First-principles data

r2SCAN predicts that the (101) RbSbTeO6 surface (Imma, #74) has a surface energy per unit area of 1.15 J/m2.